Simulation summary

Formula & Symmetry & System & Theory & Result \\
\hline
rhombohedral Pb$_{2}$GeSi$_{2}$ & R$\bar{3}$m & - & TM & DOS within ~0.2 eV of E$_{F}$ 0.301 states/eV per atom \\
cubic CdRhPdZn & F$\bar{4}$3m & same cell size and shape as MgRhPdZn & OFR2 & DOS within ~0.2 eV of E$_{F}$ 0.215 states/eV per atom; mean Fermi velocity ⟨v$_{F}$⟩ 8.090 10⁵ m/s \\
hexagonal Hf$_{6}$PtAl$_{2}$ & P$\bar{6}$2m & under biaxial strain of -3% in the (11$\bar{2}$0) plane & DFT (PBEsol) & DOS within ~0.2 eV of E$_{F}$ 0.834 states/eV per atom; strain energy 26.11 meV/atom; average in-plane stress (σ$_{xx}$ + σ$_{yy}$)/2 (tensile > 0) -7.277 GPa \\
monoclinic Ca$_{3}$RhC$_{4}$ & C2/m & - & optB88-vdW & DOS within ~0.2 eV of E$_{F}$ 0.217 states/eV per atom \\